Computed values

- As2Te3 (C2/m): rVV10 shear modulus (Hill average) 23.61 GPa, Young's modulus (Hill average) 58.88 GPa, Poisson's ratio (Hill average) 0.247
- delta′-NbN (P63/mmc), Ba substituting for Nb, 1 in 24: PBEsol substitution energy 5.67 eV
- HfGaAl (P4/nmm): HSE06 (remark: doubtful: it includes the strain energy of another functional's geometry) formation energy -0.44 eV per atom
- Pd<sub>5</sub>Sn<sub>2</sub> (No. 72), (110)-oriented surface, 11.5 Å slab: HSE06 (remark: doubtful: it includes the strain energy of another functional's geometry) surface energy 1.11 J/m²
- Ba<sub>3</sub>MgTaNbO<sub>9</sub> (No. 156), V<sub>Ba</sub><sup>×</sup> (site 1 of 3), periodic cell with 30 atoms: PBEsol net spin moment of the cell 2 μB, largest spin moment on one atom 0.248 μB
- Sr<sub>2</sub>YSbO<sub>6</sub> (No. 148): PBEsol lowest optical phonon at the zone centre (negative if imaginary) 37.03 cm⁻¹
- ordered Mg<sub>0.25</sub>Cd<sub>0.5</sub>Hg<sub>0.25</sub>S (No. 121), Cu<sub>Mg</sub>, 1 out of 4: PBEsol (remark: doubtful) net spin moment of the cell 0.404 μB, largest spin moment on one atom 0.132 μB
- Ta<sub>2</sub>Ni<sub>3</sub> (No. 129), (100)-oriented surface, 9.4 Å slab: LDA work function 4.50 eV
- InGa2AlAs4 (I-4): B3LYP calculated band gap 1.58 eV
- AgCu<sub>2</sub>Al<sub>2</sub> (No. 127): EAM (force field) elastic constant C44 31.96 GPa, Poisson's ratio (Hill average) 0.401, longitudinal speed of sound in a polycrystal 4.635 km/s, transverse speed of sound in a polycrystal 1.881 km/s, elastic Debye temperature 254.1 K
- TiTa2Mo (Immm), Zr substituting for Ta, 1 in 18: PBEsol substitution energy 0.46 eV
- Ga<sub>2</sub>BP<sub>2</sub>Sb (No. 22): LDA calculated band gap 0.00 eV
- In<sub>3</sub>Al<sub>3</sub>NP<sub>5</sub> (No. 156): PBE0 calculated widest gap near the Fermi level 0.938 eV, calculated gap between filled and empty levels 0.938 eV
- TaMoN (No. 8), (010)-oriented surface, 7.3 Å slab: r2SCAN+D3(BJ) surface energy 3.32 J/m²
- MgVRu<sub>2</sub> (No. 123), Va<sub>V</sub><sup>×</sup>, periodic cell with 32 atoms: PBEsol density of states within about 0.4 eV of the Fermi level 0.846 states/eV per atom
- Co<sub>4</sub>Pt<sub>3</sub> (No. 139): PBEsol+DMFT largest lasting moment of a d shell in the paramagnet 1.247 μB, largest instantaneous moment of a d shell 1.786 μB, mass enhancement of the quasiparticles 3.044